First-principles data

* L12 HfAl3(221) (space group Pm-3m): PBEsol workfunction 4.2 eV
* Ni5MnO6 (space group P3_112): r²SCAN+U mean atomic volume 9 Å³/atom
* perovskite GdCrO3: a learned potential, on slabs that it relaxed and DFT didn't area-weighted surface energy of the Wulff shape (MLIP-relaxed slabs, no DFT relaxation) 1.85 J m⁻², Wulff area fraction of the main facet family from slabs relaxed with a machine-learning potential but not with DFT 62 %, flatness of the equilibrium crystal shape from slabs relaxed with a machine-learning potential rather than DFT 1.03, elongation of the equilibrium crystal shape from slabs relaxed with a machine-learned potential rather than DFT 1.01, sphericity Ψ of the Wulff construction from slabs optimized with a machine-learned interatomic potential and not with DFT 0.93
* GaTaN2 (space group P63/mmc): r²SCAN density 11.57 g/cm³, energy relative to competing phases 303 meV/atom, E_coh 5.76 eV/atom
* SrY2Rh9(01-18) (space group R-3m): r²SCAN workfunction 3.8 eV
* SrEr2Te4 (space group R-3m), start: r²SCAN: G0W0@r²SCAN (remark: 4f levels left out) smallest vertical quasi-particle gap at the G₀W₀ level with an r²SCAN reference 2.83 eV, direct QP gap minus fundamental QP gap (G_0W_0 from r2SCAN) 0.68 eV
* PdAg3 (space group I4/mmm): r²SCAN with the RPA's correction mean energy of a vacancy set including the random-phase approximation correction 1.24 eV
* ThRu3 (space group Cmcm): r²SCAN product of bulk resistivity and electron mean free path 13.9 10⁻¹⁶ Ω m², (ρλ)_min (best transport axis) 9.7 10⁻¹⁶ Ω m², ρλ along the worst axis 63.1 10⁻¹⁶ Ω m², current spin polarization P (majority minus minority) 0.00 %
* Cs2AgTaTe4 (space group Fddd): r²SCAN density 5.21 g/cm³, energy relative to competing phases -18 meV/atom, E_coh 3.49 eV/atom
* BeSi2CN2 (space group Cm): HSE06 computed bandgap energy 3.7 eV
* GaTeBr (space group P3m1): r²SCAN+D4 shear modulus G 12 GPa, elastic modulus 30 GPa
* Ra3Hf8N12 (space group P321): r²SCAN total magnetic moment per atom 0.0 Bohr magnetons per atom
* NdRhO3(100) (space group P2_1/m): r²SCAN+rVV10 (remark: about 1.9 eV less on a face of like energy; 4f levels left out) semilocal IP 4.60 eV, electron affinity (semilocal DFT) 3.64 eV
* La2Re2O (space group Fd-3m): r²SCAN mean atomic volume 19 Å³/atom
* Ba2SrFe2TiO8 (space group P4/mmm), interstitial O: r²SCAN+U effective volume of one added oxygen atom 3.6 Å3, ΔM_tot of the cell on adding one O atom 0.00 μ_B, magnitude of the volume change on inserting one O atom 3.6 Å3
* Zr4MoGe3 (space group I4/mcm): LDA total magnetic moment per atom 0.0 Bohr magnetons per atom
* LaAuO2 (space group R-3m): r²SCAN (remark: with spin-orbit coupling) energy relative to competing phases 75 meV/atom
* HfZr7Si10Se2 (space group Amm2): r²SCAN, for its lowest face surface energy γ 0.26 J m⁻², work function 4.92 eV
* NbC (space group P6_3/mmc): r²SCAN density 7.77 g/cm³, energy relative to competing phases 21 meV/atom, E_coh 7.65 eV/atom, density of states at the Fermi energy 0.24 per eV per atom; vs measured: NbC (cubic, Fm-3m): cohesive energy = 8.17 eV per atom (atomization energy from thermochemical data at 298 K); NbC (face-centred cubic, Fm-3m): density = 7.82 g/cm³
* Ti4Hg2TlC3 (space group R3m): r²SCAN total magnetic moment per atom 0.0 Bohr magnetons per atom
* SF6 (space group P-3m1): DD-r²SCANH DD-r²SCANH direct–fundamental gap difference E_g,dir − E_g 0.00 eV
* Rb2Ba22Si8O39 (space group P4/m): r²SCAN heat of formation -3.1 eV/atom
* ZnPt3O6 (space group Cmmm), start: r²SCAN: G0W0@r²SCAN smallest vertical quasi-particle gap at the G₀W₀ level with an r²SCAN reference 1.24 eV, direct QP gap minus fundamental QP gap (G_0W_0 from r2SCAN) 0.06 eV
* Ru8PdZn7Sb8 (space group Fm-3m): r²SCAN+rVV10 mean atomic volume 18 Å³/atom
* CsTi2W5Si14N28 (space group Pm): r²SCAN mean atomic volume 13 Å³/atom
* Y2CuPaO6 (space group R-3m): HSE06 computed smallest direct gap 3.53 eV, computed band-gap energy (incl. SOC) 3.26 eV
* IrSiTe(001) (space group Pbca): RPBE (remark: on (001), nearest to Ir) dissociative adsorption barrier of gas-phase H2 (RPBE) 0.19 eV, H2 dissociation TS energy (RPBE) 0.19 eV
* Y6Mg3O2N2Se6F2 (space group P-1), (1-22) surface: r²SCAN r²SCAN adsorption energy E_ads of molecularly adsorbed H2O -0.95 eV
* LaYO2(O2) (space group Cm): HSE06 computed bandgap energy 5.5 eV
* CaCdFeGaO5 (space group P212121): r²SCAN density 5.44 g/cm³, energy relative to competing phases 21 meV/atom, E_coh 4.82 eV/atom
* Rb2CuAlAs2 (space group Ibam): r²SCAN+rVV10 bulk modulus K 28 GPa
* Hf2N2Te (space group P2_1/m), interstitial hydrogen atom: the study of a defect (r²SCAN+rVV10, against HSE06's band edges) formation energy of the defect with the Fermi level at mid-gap, under growth conditions that favour it 1.63 eV